Simulation summary

## BeSiN₂ (space group Pmc2₁, orthorhombic)
HSE06, of the electrons alone, at long wavelengths results
refractive index: 2.056
birefringence: 0.052